crystal & system & functional & remark & principal ¹⁷⁷Hf hyperfine value (smallest in size) [MHz] & principal ¹⁷⁷Hf hyperfine value (middle in size) [MHz] & principal ¹⁷⁷Hf hyperfine value (largest in size) [MHz] \\
\hline
baddeleyite-type HfO$_{2}$ & vacancy-La pair (VO–LaHf), charge -2, spin 1/2, on the O site with 3 Hf at a mean 2.08 Å, about C1 symmetry, nucleus: Hf with 7 O at 2.05 to 2.24 Å, 3.53 Å from the atom with the most spin & DFT-HSE06 & hardly checked against measurements for such a metal; the orbital term is left out, and may be large; the isotropic part lacks core polarization & 13.7 & 14.4 & 15.8 \\